Calculated properties

## Rb2AuCl [Cmcm, #63]
PBEsol results
mean atomic volume: 35.4 Å^3/atom